DFT results

1. ZnMg₆S₇ in R3̄m: DFT-PBE calculated band gap 1.85 eV
2. Sn₆O in P3̄1c: rev-vdW-DF2 calculated band gap 0.00 eV
3. luzonite-type Ga₃InAs₄: PBEsol+D3 calculated band gap 0.24 eV [observed: In0.25Ga0.75As (alloy, F-43m): band gap 1.18 eV (film, strained on GaAs, optical measurement)]
4. CuAu-ordered GaInSb₂, +2% uniaxial strain along [110], other dimensions held: DFT-PBEsol calculated band gap 0.00 eV [observed: unstrained Ga0.5In0.5Sb (alloy, F-43m): band gap 0.34 eV]
5. VTiPb₂O₆ in P4/mmm: LDA+U calculated band gap 0.00 eV
6. Te₃MoO₁₂ in Im3̄m: DFT-PBE calculated band gap 0.39 eV
7. rock-salt PbSe in Fm3̄m: GW (G0W0 from LDA) calculated band gap 0.29 eV [observed: band gap 0.27 eV (halite)]
8. AlInSc₂O₆ in R3, -2% biaxial strain in the (0001) plane: DFT-HSE06 calculated band gap 5.87 eV
9. AlGaPSb in P3m1, +3.38% shear strain between [1-100] and [0001]: MS2 calculated band gap 0.00 eV
10. InPO4 in Pnma, -2.4% uniaxial strain along [010]: DFT (LDA) calculated band gap 3.03 eV [observed: unstrained InPO4 (orthorhombic, Cmcm): band gap 4.5 eV]
11. Mo₃VN₄ in P3̄m1: DFT-PBE calculated band gap 0.00 eV
12. Cs2AlGaS4 in C2, +1.2% biaxial strain in the (001) plane: GW (G0W0 from PBEsol) calculated band gap 4.93 eV
13. TaHfSSe₃, two-dimensional crystal: AM05 calculated band gap 0.00 eV
14. SnAsSe₃, two-dimensional crystal, +4.8% uniaxial strain in its plane, at right angles to a shortest lattice vector: DFT-PBE calculated band gap 0.66 eV
15. RuLa₂LiO₆ in P2₁/c, +1.5% uniaxial strain along [010], other dimensions held: DFT-PBE (remark: not the ground state) calculated band gap 0.41 eV
16. Ti₂WNbO₈ in P2/m, -2% biaxial strain in the (010) plane: DFT-PBE calculated band gap 0.00 eV
17. Tl8SeS4Te3 in Cmm2: DFT-PBE calculated band gap 0.00 eV
18. NbWGe2Si2 in Cm, -1% biaxial strain in the (001) plane: DFT-r2SCAN calculated band gap 0.00 eV
19. 3C-SiC in F4̄3m: PBE+D3 calculated band gap 1.35 eV [observed: band gap 2.39 eV (cubic, 300 K)]
20. Cu₂La in P6/mmm: DFT-PBEsol calculated band gap 0.00 eV
21. HfSiC₂ in P3m1: DFT-r2SCAN calculated band gap 0.67 eV
22. Ag2PdP2O7 in C2/c, +1% biaxial strain in the (010) plane: HSE06@PBE calculated band gap 3.03 eV
23. VNb₄S₈ in P6₃/mmc: DFT-PBEsol calculated band gap 0.00 eV
24. Nb₂BO in R3̄m: DFT-PBEsol calculated band gap 0.00 eV